Computed values

Compound  Case  Functional  Remark  Cl-Al ICOHP (avg.), added Cl attached to 1 Al [eV]  ICOBI-derived mean bond order of Cl–Al bonds formed by added Cl having 1 Al in the first coordination shell
hydroxylated α-Al2O3(1-102), with 4.1 terminal OH and 4.1 bridging OH per nm², after adsorbing 6.6 HCl per nm²  A = 1.22 nm² per surface cell  r2SCAN+rVV10  a rebuilt layer, which a real surface needn't reach; from a provisional projection; the starting surface has a lower form  -6.50  0.73